Calculated properties

When Hf2Sn3S4Se6 (P3m1) is calculated with PET-OMat-S+D3(BJ) (machine-learned potential), the single-crystal elastic constant C44 is 6.78 GPa and the ν_VRH is 0.276.
When trigonal Pt2 S3 Se3 Sn1 (P3m1) is calculated with HSE06+D3, the calculated minimum direct band gap is 1.634 eV and the hole eff. mass (directional harmonic avg.) is 1.142 m₀.
When cubic Ba2 Mo1 Nb1 O6 (Fm-3m) (under 10 GPa) is calculated with DFT-LDA (remark: not the ground state), the maximum site-projected spin moment is 0.000 μ_B.
We ran r2SCAN meta-GGA on rhombohedral As1 Lu1 Sb1 Y1 (R3m) and found that its density ρ is 7.283 g/cm3, its avg. NN distance r_NN is 2.927 angstrom, its a is 4.188 angstrom, its lattice constant c is 20.74 angstrom and its average distance from the Lu site to its 6 nearest neighbors is 2.949 angstrom.
We ran DFT (PBEsol) on trigonal Pb1 Ru2 S6 (P-31m) and found that its E_form is -0.36 eV/atom.
We ran HSE06 hybrid DFT on orthorhombic As1 Mg1 P1 (C222) (+1.5% shear, axes [001] and [010]) and found that its calculated minimum direct band gap is 1.756 eV, its median energy of optical transitions is 4.959 eV, its strain energy is 0.493 meV per atom and its shearing stress (τ) is 0.457 GPa.
We ran PET-OMat-S+D3(BJ) (machine-learned potential) on orthorhombic I5 K1 Rb4 (Immm) (remark: without LO-TO splitting) and found that its top zone-centre optical mode is 112 1/cm.
When monoclinic Cd3 I3 Sb1 (Pm) is calculated with r2SCAN meta-GGA, the volume per atom is 41.6 Å3/atom.
We ran PET-OMat-S+D3(BJ) (machine-learned potential) on Sn4HfS4Se6 (P3m1) (remark: without LO-TO splitting) and found that its top zone-centre optical mode is 325 1/cm.
When In2Ga5N6Sb (R3m) is calculated with PET-OMat-S (machine-learned potential), the volume per atom is 15.2 Å3/atom.
We ran SevenNet-0 (machine-learned potential) on monoclinic Nb₁₂WO₃₃ (under biaxial strain of -0.5% in the (100) plane) and found that its strain energy is 0.452 meV per atom and its avg. in-plane stress (+ = tension) is -1.003 GPa.
We ran DFT (PBEsol) on monoclinic As1 P1 Sb2 Sc4 (P2/m) and found that its electronic DOS in a window of about ±0.2 eV centered on the Fermi energy is 0.218 states/eV per atom.
When tetragonal B2 Fe3 (P4/mbm) is calculated with DFT (PBEsol), the magnetic moment is 1.02 μB per atom.
When Nb3In (P63/mmc) is calculated with MS1, the 589 nm reflectivity is 57.68 %, the refractive index at 589 nm is 4.105, the 589 nm extinction coefficient is 3.569, the refractive index at 193 nm is 1.647 and the 193 nm extinction coefficient is 2.383.
We ran PET-MAD-S 1.6 (machine-learned potential) on Ca3Sn2O7 (I4/mmm) and found that its lowest ω_opt(Γ) (< 0 if imaginary) is -117.5 1/cm.
We ran PBEsol+DMFT on cubic Cu6 O8 Zn1 (Fm-3m) (-0.5% [111] uniaxial strain) and found that its calculated band gap is 0.00 eV.
When trigonal C3 Mo1 Ta1 Ti1 (P3m1) (under 4 GPa) is calculated with r2SCAN meta-GGA, the relative volume change is -1.250 %.
We ran HSE06 hybrid DFT on cubic Ge1 Ti1 (P2₁3) and found that its electronic DOS in a window of about ±0.2 eV centered on the Fermi energy is 0.600 states/eV per atom.
We ran HSE06+D3(BJ) on TiSb4 (Ibam) and found that its volume per atom is 22.8 Å3/atom.
We ran HISS+SOC on tetragonal Ga1 In2 Zr1 (I4/mmm) and found that its calculated band gap is 0.00 eV.
When rhombohedral Ba1 Co1 Ni3 O8 (R-3m) (using the CaCoNi₃O₈ cell parameters) is calculated with CHGNet 0.3.0 (machine-learned potential), the polycrystalline shear modulus in the Voigt-Reuss-Hill approximation is 19.92 GPa, the Hill-averaged Young's modulus is 57.43 GPa, the single-crystal elastic constant C11 is 226.0 GPa, the single-crystal elastic constant C12 is 132.2 GPa, the single-crystal elastic constant C13 is 139.0 GPa and the single-crystal elastic constant C33 is 200.9 GPa.
We ran PET-OMAD-S (machine-learned potential) on HfZr4Se5Te5 (P3m1) (remark: doubtful: it includes the strain energy of another functional's geometry) and found that its E_form is -1.09 eV/atom.
We ran r²SCAN+SOC on tetragonal Mn1 Pd3 Pt4 (I4/mmm) and found that its electronic DOS in a window of about ±0.2 eV centered on the Fermi energy is 1.010 states/eV per atom, its maximum site-projected spin moment is 3.994 μ_B and its largest single-atom μ_orb (magnitude) is 0.018 μ_B.
We ran HSE06 hybrid DFT on monoclinic Co2 Mo1 Pt1 Si5 (Cm) (remark: doubtful: it includes the strain energy of another functional's geometry) and found that its E_form is -0.33 eV/atom.